- PtRhAl$_{2}$ (Fm$\bar{3}$m): AM05 calculated VBM–CBM gap 0.0 eV